Computed values

- flake-C13 adsorbed on Mo(110), flake-C13: three fused rings of six bare carbon atoms, around one that they share: rev-vdW-DF2 closest C(ads)–Mo(surf) contact 2.15 angstrom, max. C-C bond length (adsorbate) 1.50 angstrom